| formula | system | functional | remark | bulk-referenced electron affinity (positive polarization face) [eV] | electron affinity E_vac − E_C (bulk E_C, surface with negative bound polarization charge) [eV] |
|---|---|---|---|---|---|
| slab model of the orthorhombic Pca21 Hf0.5Zr0.5O2 (011) surface (free-standing, 8 cation layers) | polar axis c, Hf and Zr in alternate planes, with 3 × (O added as a peroxide) on each face per 37 Å² cell | r2SCAN+rVV10 | not checked against measurements; the k-mesh can miss a band edge | 3.20 | 4.37 |